First-principles data

[HSEsol+SOC] Zr3RhSi3Ge2 in P-62m (remark: doubtful): density of states within about 0.2 eV of the Fermi energy = 0.371 states/eV per atom